First-principles data

wolframite-type MgMoO4 in P2/c
functional: rVV10
effective mass of electrons: 1.71 m₀

Ga5N3P2 in R3m
functional: DFT-r2SCAN
cell length a: 3.445 Å
c-axis lattice parameter: 42.72 Å
theoretical density: 5.134 g/cm³
mean nearest-neighbour distance: 2.044 Å

TlHfS2Cl in P21/m, +3% uniaxial strain along [010]
functional: DFT-r2SCAN
average volume per atom: 27.0 A^3/atom

CaLaPt in Cmcm
functional: r2SCAN+rVV10
near-Fermi-level density of states (DOS, window half-width ≈ 0.2 eV): 0.786 states/eV per atom

ordered In0.4Ga0.2Al0.4Sb in R3m
functional: DFT-r2SCAN
remark: doubtful: the gap is so narrow that the bands may be inverted
directionally averaged hole effective mass (harmonic mean): 0.078 m₀

Au2 Nb1 V1 in P4/mmm, biaxially strained by -0.75% in the (110) plane
functional: DFT-r2SCAN
strain along the (110) plane normal: 1.104 %

ordered In0.5GaAl0.5NAs in Pm
functional: DFT-PBEsol
remark: without LO-TO splitting
highest Γ-point phonon frequency: 559 1/cm

O3 Pt1 Sr1 in Imma, biaxially strained by -2% in the (100) plane
functional: MACE-MPA-0 (machine-learned potential)
frequency of the lowest Γ-point optical mode (negative values denote imaginary frequencies): -76.03 1/cm